Computed values

Q: What does SevenNet-0+D3(BJ) (machine-learned potential) give for a neutral barium interstitial (Ba_i) in Ba3Ti2PbO9 in P-3m1, #164 (30-atom cell, from the pure elements)?
A: The E_f is 3.76 eV.

Q: What does rVV10 give for a neutral indium vacancy defect (Vac_In) (site 3 of 8) in ordered InTe0.375Se0.5S0.125 in P3m1, #156 (48-atom cell, from the pure elements)?
A: The E_f is 2.66 eV.

Task: estimate the SG4 result for a 2D sheet of InGeTe3 in P-31m, #162 (2 layers) (remark: doubtful).
Answer: orientationally averaged effective hole mass (harmonic average) 0.213 mₑ

Task: estimate the DFT-r2SCAN result for IrCoNi4Al6 in Fmm2, #42.
Answer: a 5.707 angstrom, unit cell dimension b 5.709 angstrom and c 17.69 angstrom

Q: What does DFT (LDA) give for a 2D sheet of Sn2PtS6 in C2/m, #12 (2 layers)?
A: The E_vac − E_VBM is 6.50 eV.

Task: estimate the AM05 result for germanium at the arsenic position (Ge_As) (4-fold site) in Mg4PbP2As2 in P4/mmm, #123 (1 in 8) (remark: doubtful: it includes the strain energy of another functional's geometry).
Answer: substitution energy 0.05 eV

Q: What does DFT-HSE06 give for iron at the germanium position (Fe_Ge) in ZnGeO3 ilmenite (1 in 8) (remark: doubtful: it includes the strain energy of another functional's geometry)?
A: The substitution energy is 2.29 eV.

Task: estimate the vdW-DF2 result for In3AlN3P in P3m1, #156.
Answer: calculated VBM–CBM gap 0.00 eV

Q: What does DFT-r2SCAN give for the (10-10) surface of Fr2ThI6 in P-3m1 (7.3 Å film)?
A: The E_vac − E_VBM is 5.80 eV.

Q: What does DFT-HSE06 give for Mg4Au5Al(1 0 1) in P4/mmm, #123 (12.7 Å film)?
A: The work function is 3.85 eV.

Task: estimate the DFT-r2SCAN result for Ca5SbP2 in I4/mcm, #140.
Answer: average DOS within approximately ±0.4 eV of the Fermi level 0.272 states/eV per atom

Task: estimate the HSE12 result for Rb2CaSn2Se4(0 1 0) in C2/m, #12 (4.2 Å film).
Answer: calculated VBM–CBM gap 2.03 eV

Q: What does DFT-PBEsol give for Ag2ZnGeS4 in Pmn21, #31?
A: The minimum optical phonon frequency ω_min at the Γ point (imaginary modes negative) is 33.67 cm⁻¹.

Task: estimate the MACE-MPA-0 (machine-learned potential) result for a neutral oxygen interstitial (O_i) in BaCu in R-3m, #166 (28-atom cell, Ba-rich).
Answer: E_f -4.53 eV

Task: estimate the DFT-HSE06 result for AlP3(0001) in R-3m, #166 (9.1 Å film) (remark: doubtful: it includes the strain energy of another functional's geometry).
Answer: E_surf 0.26 J m⁻²

Q: What does DFT-HSE06 give for a neutral Sb vacancy (5-fold site) in Sr2Pd4SnSb3 in P-4m2 (30-atom cell)?
A: The average DOS within approximately ±0.4 eV of the Fermi level is 0.378 states/eV per atom.